PBE run on Ta2NbSbO10 (Pm), +2% uniaxial strain along [100] finished: energy relative to the unstrained cell = 5.245 meV/atom, uniaxial stress, positive in tension = 5.913 GPa